First-principles data

tetragonal PtLaSiN (P4/nmm) was studied in r2SCAN, where its D(E_F) with spin-orbit interaction equals 0.37 per eV per atom and its E_coh with spin-orbit coupling equals 5.97 eV/atom.
Within r2SCAN, monoclinic Ni₄V₂HfAs₄ (Pm) is found to have a D(E_F) with spin-orbit interaction of 0.35 per eV per atom.